DFT results

compound  symmetry  system  method  result
Sc5AlN6  P31m  -  SevenNet-l3i5 (machine-learned potential)  C44 117.6 GPa; polycrystalline Poisson's ratio ν (Hill average) 0.321; vL (polycrystal) 7.816 km/s; polycrystalline shear wave velocity 4.014 km/s; elastic-constant Debye temperature TD 569.2 K
Ba3Ti2SnO9  Cmm2  uniaxially strained by +2.4% along [010], zero transverse strain  LAK  calculated E_gap 2.9 eV
CsRbI8  Pc  -  revPBE+D3(BJ)  calculated lowest direct bandgap 1.753 eV
tetragonal barium titanium oxide  P4mm  under 8 GPa pressure  optB88-vdW  frequency of the lowest Γ-point optical mode (negative values denote imaginary frequencies) -116.2 cm^-1
Y2InGaS6  P-6m2  at 3 GPa  LDA  mean atomic volume 22 Å³ per atom
CSi11  C222  -  LDA  density of states within about 0.4 eV of the Fermi energy 0.348 states/eV per atom
MoSi2-type Hf2Cu  -  (001) in-plane biaxial strain of +1.6%  r2SCAN  frequency of the lowest Γ-point optical mode (negative values denote imaginary frequencies) 120.7 cm^-1
CuSn4  Ccce  +1% biaxial strain in the (001) plane  RPBE  mean atomic volume 26 Å³ per atom